[PBEsol] MgBeSe2 in I-42d, As_Se, substituted fraction x = 1/16: cell spin magnetic moment = 0.998 μ_B, largest local magnetic moment (spin contribution) = 0.287 μ_B
[LDA] ζ′-Au5Sn: average DOS within approximately ±0.4 eV of the Fermi level = 0.281 states/eV per atom
[HSEsol] Na2InGaSe4 in I-4, (100) surface plane, 16.8 Å thick layer: calculated band-gap energy = 2.25 eV
[r2SCAN+rVV10] Pt5TlP in P4/mmm, neutral Tl_P, 28-atom supercell, elemental reference states (remark: doubtful: it includes the strain energy of another functional's geometry): formation energy E_f = 3.15 eV
[PET-OMAD-S (machine-learned potential)] Ca2Mg5Y in I4/mmm, (100) surface plane, 8.0 Å thick layer: surface energy = 0.64 J m⁻²
[LAK] CrS2 in Pa-3, Cl_S, 6.25% Cl-doped: average DOS within approximately ±0.4 eV of the Fermi level = 0.135 states/eV per atom, spin polarisation in the vicinity of the Fermi level = 51.83 %, cell spin magnetic moment = 17.09 μ_B, largest local magnetic moment (spin contribution) = 2.909 μ_B
[HISS] half-Heusler NaCdAs, (110) surface plane, 9.2 Å thick layer: calculated lowest direct bandgap = 1.047 eV
[PBEsol+DMFT] Cr4BC in Fdd2: max. long-lived d moment (PM state) = 0.204 μ_B, largest unscreened (instantaneous) d-shell local moment = 1.901 μ_B, quasiparticle mass enhancement = 1.243
[PBEsol] Na5HCl4 in I4/mmm (remark: without LO-TO splitting): highest-frequency Γ mode without LO–TO splitting = 714 cm⁻¹
[PBEsol] ThSi2-type YSi2 in I41/amd, Ag substituting for Y, 10% Ag: average DOS within approximately ±0.4 eV of the Fermi level = 0.427 states/eV per atom
[r²SCAN] ScIrCoB2 in I-4m2, neutral Sc vacancy, 25-atom cell: average outward breathing displacement of the defect's nearest neighbours = 0.004 Å, max. displacement of host atoms = 0.077 Å
[LDA] SiAs2, neutral V_Si (site 1 of 2) in a sheet, As-rich limit, 48-atom supercell (remark: doubtful: it includes the strain energy of another functional's geometry): formation energy E_f = 2.52 eV
[PET-OMAD-S (machine-learned potential)] TiPd4Al3 in R-3m, Sn_Al (site 1 of 2), substituted fraction x = 1/12: ΔE_sub = 1.15 eV
[LDA] Cd3Zn5S5Se3 in Pm, Bi_Zn (site 3 of 5), substituted fraction x = 1/10 (remark: doubtful: the moment doesn't fit the electron count, so bands are partly filled on this k-mesh): calculated largest energy gap near the Fermi level = 0.802 eV, calculated energy of the lowest unoccupied state relative to the highest occupied state = 0.000 eV
[PBEsol] SrCaHfBiO6 in Cm: volume = 14.1 Å³/atom
[HSE06] Rb2MnF5 in P4/mmm (remark: not the ground state): K_0 = 22 GPa
[HSE06] RhPt2Bi4 in C2/m, (001) surface plane, 18.2 Å thick layer: WF = 4.27 eV
[HSE12s] V5Cr3 in P4/mmm, (110) surface plane, 8.2 Å thick layer: WF = 4.86 eV
[PBEsol] Co5Pt6Ni in Immm, (001) surface plane, 16.9 Å thick layer: average nearest-neighbor distance ⟨d_NN⟩ = 2.578 Å, slab thickness between the outermost nuclei = 15.06 Å, minimum distance between any two atoms = 2.520 Å
[r2SCAN+D3(BJ)] K2CdSn in Cmcm, Bi_Sn, substituted fraction x = 1/8 (remark: doubtful): cell spin magnetic moment = 0.227 μ_B, largest local magnetic moment (spin contribution) = 0.013 μ_B
[r²SCAN] Fe3Pt6MnNi2 in C2/m (remark: not the ground state): K_0 = 216 GPa
[r2SCAN+SOC] Nb3Au2 in I4/mmm, Sn_Au, substituted fraction x = 1/10: average DOS within approximately ±0.4 eV of the Fermi level = 0.575 states/eV per atom
[r²SCAN] NiGeO3 in R-3, (11-20) surface plane, 7.4 Å thick layer: CBM depth below vacuum = 5.17 eV
[r2SCAN+SOC] LaYBC2 in I4mm: average DOS within approximately ±0.4 eV of the Fermi level = 0.282 states/eV per atom